Task: estimate the Meep, on r2SCAN result for Pd5GaSe (space group No. 123).
Answer: wire grid's extinction ratio at 193 nm 22.3 dB and wire grid's transmittance at 193 nm 27 %

Task: estimate the Meep, on r2SCAN with the gap of HSE06 result for In3Ga3TeSe5Cl6 (space group No. 1).
Answer: wire grid's extinction ratio at 193 nm 46.1 dB and wire grid's transmittance at 193 nm 27 %

Q: What does Meep, on r2SCAN with the gap of HSE06 give for LiGaN (space group No. 164)?
A: The wire grid's extinction ratio at 193 nm is 34.5 dB and the wire grid's transmittance at 193 nm is 21 %.

Q: What does Meep, on r2SCAN with the gap of HSE06 give for Mn3ScO6 (space group No. 1)?
A: The wire grid's extinction ratio at 193 nm is 42.3 dB and the wire grid's transmittance at 193 nm is 26 %.